DFT results

HSE06 with r2SCAN's spin-orbit shift predicts that the 2D heterostructure GeBi2Te4/SnS2 has a calculated band gap of SnS2 of 2.46 eV.